Calculated properties

We ran PBEsol on orthorhombic SnHgCu₂Se₄ (space group Amm2) and found that its density of states within about 0.4 eV of the Fermi level is 0.329 states/eV per atom.
We ran rMS-RPBEl on orthorhombic Cr₄FeMgO₈ (space group Imm2) and found that its density of states within about 0.4 eV of the Fermi level is 0.200 states/eV per atom, its spin polarisation near the Fermi level is -100 % and its largest spin moment on one atom is 3.502 μB.